First-principles data

| Compound | Space group | System | Theory | Remark | Result |
|---|---|---|---|---|---|
| gas-phase WClBr2 fragmenting into WClBr and atomic bromine | - | - | r²SCAN-D4//ωB97X-D3(BJ) | not checked against measurements; a ground state's spin is unsure | bond dissociation energy at 0 K 3.90 eV |
| Sn_In-H complex near the a-Al2O3/a-In3GaZn2O8 interface | - | 2.4 Å into the amorphous In3GaZn2O8 from interface 1 | DFT-HSE06 | one site in one model; not checked against measurements | binding energy (positive if bound) relative to a free H atom (Fermi level at the VBM of amorphous In3GaZn2O8) 5.27 eV; binding energy (positive if bound) relative to a free H atom (Fermi level at mid-gap of amorphous In3GaZn2O8) 4.14 eV; binding energy (positive if bound) relative to a free H atom (Fermi level at the CBM of amorphous In3GaZn2O8) 3.01 eV |
| bixbyite indium(III) oxide | Ia-3 | substitutional calcium impurity at the indium site (Ca_In), charge 0, spin 1/2, on the In site with 6 O at a mean 2.18 Å, about C1 symmetry, nucleus: In with 6 O at 2.13 to 2.20 Å, 2.16 Å from the atom with the most spin | PBEsol on HSE06 geometries | a lower, rearranged state exists; the isotropic part lacks core polarization | isotropic ¹¹⁵In hyperfine coupling a -115 MHz; axial ¹¹⁵In hyperfine coupling b (A∥ = a + 2b) -1.87 MHz |
| TaTiN2 | I4_1/amd | nitrogen-vacancy-assisted migration of nitrogen-site aluminum, an ordered alloy | PBEsol on r²SCAN geometries | the same calculation in r2SCAN missed its lab check; diffusion in real samples may be far faster | activation energy of diffusion with equilibrium vacancies (against N2) 3.56 eV |
| W on Ta's site in amorphous Ir45Ta55 | - | mean over sites | DFT-r2SCAN | not checked against measurements; a learned potential made the glass; only 2 sites gave a value | substitution energy (against bulk W and bulk Ta) 0.35 eV |
| non-polar orthorhombic (Pbcn) HfO2 with uncompensated vacancies on 1.56% of the O sites | - | clamped to the polar phase's (001) plane at -2% biaxial strain, in its own lowest orientation, Hf32O63 cell | DFT-r2SCAN | not checked against measurements | shortest edge of the pseudocubic cell 4.929 Å; middle edge of the pseudocubic cell 5.140 Å; longest edge of the pseudocubic cell 5.737 Å |
| zincblende Ge0.5Si0.5 | F-43m | substitutional ruthenium impurity at the silicon site (Ru_Si), ordered model, neutral | DFT-HSE06 | from a small supercell, whose images affect the defect strongly | on-site force constant of Ru (in any direction) 16.9 eV/Å² |
| low-density a-InGaZnO4 (ρ = 5.53 g/cm³) | - | Ga atom (bonded to 4 O; 2.77 Å from the defect) at interstitial H (charge +1; as a hydroxyl; nearest metals Ga at 2.4 Å, In at 2.7 Å, Ga at 2.8 Å, Zn at 2.9 Å and In at 3.5 Å) | HSE06 on r²SCAN geometries | such values missed their lab check; a learned potential made the glass | quadrupole coupling C_Q of ⁷¹Ga 13.7 MHz |
| gas-phase reaction Mo(cyclo[CH2CHCHCHCHCHCH])(CO)2 + C6H5OH → MoH(cyclo[CH2CHCHCHCHCHCH])(OC6H5)(CO)2 | - | second reactant: a molecular model of a phenolic hydroxyl; surface modeled: an oxidised carbon mask, or a resist | PW6B95-D3(BJ)//ωB97X-D3(BJ) | not checked against measurements; a species has a lower, rearranged form | reaction enthalpy at 298 K -54.6 kJ/mol |
| clean ruthenium (0001) surface | - | reaction MoO2Cl2 → MoOCl2* + O* at a full inhibitor layer of butylphosphonic acid (bound by BuPO3H2 → PC4H10O3* + ½ H2; 5.7 per nm²), 1.57 nm² cell | r²SCAN+rVV10 | not checked against measurements; includes a rearrangement of the surface; other bonds change too; the inhibitors move aside, over an unknown barrier; the reference layer relaxed to a lower form | reaction energy (from the separated reactants to the adsorbed products) -0.24 eV |
| reaction Ta(N(CH3)2)N* → Ta(N(CH3)2)* + N* on N-terminated ε-TaN(10-11) | - | - | rev-vdW-DF2 | the saddle has no imaginary mode on a rigid slab | Ta-N distance in the transition state (breaking bond) 3.51 Å; net Bader charge on the adsorbate in the transition state -0.60 e; zero-point correction to the forward barrier -0.04 eV |
| Ta monomer at a close-packed step on W(110) | - | - | transition-state theory on RPBE with r²SCAN+rVV10's prefactor | the same calculation in r2SCAN+rVV10 missed its lab check on barriers; the prefactor is assumed, and may be tenfold off | rate per path of descending the step by exchange (25 °C) 4.8e-11 s⁻¹; rate per path of descending the step by exchange (100 °C) 1.6e-06 s⁻¹; rate per path of descending the step by exchange (250 °C) 0.23 s⁻¹; rate per path of descending the step by exchange (400 °C) 160 s⁻¹ |